Calculated properties

LaCo2GaC (Cmcm, #63) by r2SCAN with spin–orbit coupling => La orbital magnetic moment (spin quantization axis along b) -0.002 Bohr magnetons, Co orbital magnetic moment (spin quantization axis along b) 0.056 Bohr magnetons, La orbital moment for magnetization along the a axis -0.001 Bohr magnetons, Co orbital moment for magnetization along the a axis 0.043 Bohr magnetons
LiSc2Ir (Fm-3m, #225) by r2SCAN => reflectance at 450 nm 37 %, reflectance at 550 nm 44 %, reflectance at 633 nm 41 %, reflectance at 650 nm 41 %
LiCa2Si3 (Pnnm, #58) by r2SCAN => maximum ρλ over the transport axes 675 ×10⁻¹⁶ Ω m²
Sr6ZnBi2 (P-62m, #189) by r2SCAN+rVV10 => Zn local moment -0.08 Bohr magnetons
Cs2ZnPH (P21/m) by r2SCAN+rVV10 shifted to the HSE06 gap => refractive index at 589 nm at 4° to the c axis 2.32, index of refraction at 589 nm approximately perpendicular to the bc-plane 2.43, refractive index nb at 589 nm 3.03
Ac2Ni2Se (R-3m) by r2SCAN+rVV10 => unsigned on-site spin magnetic moment (Ni, w/ SOC) 0.28 Bohr magnetons, net spin magnetisation including spin-orbit coupling 0.41 μB per formula unit
Sn2TeSe (R-3m) by r2SCAN+rVV10 => mean Sn Bader volume 24.6 Å3, mean Te Bader volume 37.0 Å3, mean Se Bader volume 30.4 Å3
YZn2Ga (P63/mmc, #194) by r2SCAN => Ga 4p orbital occupancy per atom 3.3, Ga 4p-band center vs. EF (occupied states) -3.17 eV
CsLiZnS2 (I-4m2) by r2SCAN => electron effective mass m* 0.30 m_0
Rb3Ho2YS6 (C2/m, #12) by r2SCAN+rVV10 => average Rb Bader charge 0.80 e, average Ho Bader charge 1.98 e, average Y Bader charge 2.04 e, average S Bader charge -1.40 e
Sc3HfAl8 (P3m1, #156) by r2SCAN => Sc 3d orbital occupancy per atom 1.9, Sc 3d-band center vs. EF (occupied states) -1.48 eV, Hf 5d orbital occupancy per atom 3.2, Hf 5d-band center vs. EF (occupied states) -1.79 eV, Al 3p orbital occupancy per atom 2.4, Al 3p-band center vs. EF (occupied states) -3.55 eV
Ga2BiAs (R3m, #160) by r2SCAN+rVV10 => maximum ρλ over the transport axes 811 ×10⁻¹⁶ Ω m²
Cr2Pt9In (P4/mmm, #123) by r2SCAN => enthalpy of formation -0.37 eV atom⁻¹
AlHf3N2 (P63/mmc, #194) by r2SCAN => shear modulus G 140 GPa, Young's modulus E 338 GPa, Poisson coefficient 0.21, theoretical density 11.5 g/cm³, inverse volume compressibility 192 GPa, elastic anisotropy index Aᵁ 0.06
Ta4Nb3Fe (P4/mmm, #123) by r2SCAN => mean Ta Bader volume 17.9 Å3, mean Nb Bader volume 16.8 Å3, mean Fe Bader volume 15.2 Å3
HfZrTiPd4P4 (Pm) by r2SCAN => absorptive part of the interband relative permittivity at 3 eV 14, absorptive part of the interband relative permittivity at 5 eV 8.4